Calculated properties

In$_{3}$GaAl$_{2}$N$_{6}$ [C2, no. 5], (100)-oriented surface, 5.0 Å slab / MS0 (remark: doubtful: it includes the strain energy of another functional's geometry) / E$_{surf}$ 1.87 J m-2